formula	space group	case	functional	remark	result
Ga vacancy near the interface of coherently strained Al0.5Ga0.5N on GaN(0001)	-	4.2-Å depth in GaN relative to interface 2, (000-1) (N-polar) GaN face adjoining Al0.5Ga0.5N, bonded to 4 N atoms	hybrid DFT (HSE06)	one site in one model	net spin magnetic moment in charge state -2 1 μ_B; d_min(N–N) across the vacancy, q = -2 3.47 angstrom; Hirshfeld spin population of the most spin-polarized atom, N, charge state -2 0.74 μ_B
O_i near the a-HfO2/a-InGaZn4O7 interface	-	distance 0.1 Å into a-InGaZn4O7 from interface 2, bonding: 2 O (q = +2), 1 Ga + 1 Hf + 1 Zn (q = -2)	TASK	one site in one model; a metastable level in HSE06; the same calculation in HSE06 missed its lab check	Fermi level above the amorphous InGaZn4O7 VBM at which charge states 0 and -1 have equal formation energy 1.07 eV
reaction Ni(CH2CHCH2)(Cp)* → Ni(cyclo[CCHCHCHCH])(CH2CHCH2)* + H* on Ni-terminated δ-Ni2Si(100) (axes b < a < c) precovered with 4.8 I per nm²	-	surface cell area 1.05 nm²	rev-vdW-DF2	this method missed its lab check on clean surfaces' barriers; the layer rearranges into a higher form than its reference, and a lower one may exist	forward barrier E_a,fwd, referenced to the adsorbed reactant 1.50 eV; apparent activation energy relative to the gas-phase reactant 0.66 eV
Ga2O3	R-3c	corundum-type structure, in tension along [0001], other stresses relaxed	DFT (r2SCAN)	-	length of the most stretched Ga–O bond at 0% tensile strain 2.076 angstrom; length of the most stretched Ga–O bond at 1% tensile strain 2.080 angstrom; length of the most stretched Ga–O bond at 2.5% tensile strain 2.086 angstrom; length of the most stretched Ga–O bond at 5% tensile strain 2.097 angstrom; length of the most stretched Ga–O bond at 7.5% tensile strain 2.112 angstrom; length of the most stretched Ga–O bond at 10% tensile strain 2.129 angstrom